Calculated properties

harmonic transition-state theory on rev-vdW-DF2 gives the reaction AlH(CH3)2* → AlH(CH3)* + CH3* on Al-terminated γ-TiAl(110) precovered with 3.7 CH3CH(CH3)O per nm² (1.37 nm² cell) (remark: this method missed its lab check on clean surfaces' barriers; the layer rearranges into a higher form than its reference, and a lower one may exist; the search may have missed a lower arrangement of the layer; the barrier may be far too high, as the top wasn't joined to the reactant; any barrier to entering the layer is left out; no saddle, as the path falls straight to the products; further bonds break past the saddle) a log10 of the reactive sticking probability at 300 °C, assuming no blocking by the layer of -1.3. RPBE at r2SCAN's lattice predicts that C on N's site next to C on N's site in wurtzite AlN [P63mc] (charge +3, Cs symmetry) has a d(C–C) at the defect of 1.357 Å.